Simulation summary

hafnium platinum sulfide (Hf$_3$PtS$_8$) in P-3m1 was studied in r²SCAN+D3(BJ), where its lattice parameter a equals 3.597 Å, its c-axis length equals 22.80 Å, its crystallographic density D$_x$ equals 6.414 g/cm3 and its average nearest-neighbor distance ⟨d$_{NN}$⟩ equals 2.496 Å.